First-principles data

Cu2LiNpP2 in P-3m1
functional: r²SCAN
saturation magnetization: 0.51 T
P(EF): 65 %

F5YZn in C2/c
functional: r²SCAN
splitting of the top two valence bands: 0.49 eV